r2SCAN ΔSCF run on InGaZnO4 in the amorphous phase, O atom (of a hydroxyl; neighbours Zn at 1.97 Å (which has 4 O), Zn at 2.05 Å (5 O); H at 0.965 Å; 0.96 Å from the defect) at interstitial H (charge -1; as a hydroxyl; nearest metals Zn at 2.3 Å, Zn at 2.5 Å, Ga at 2.6 Å, Zn at 2.6 Å and Ga at 2.7 Å) (remark: a learned potential made the glass; metals trap two of the electrons, and in HSE06 such forms are almost never as stable as charge +1; without the cell's charged background, about 0.2 eV higher per unit of positive charge) finished: O 1s core-level shift (CLS) from the mean O binding energy in the pristine film = 0.36 eV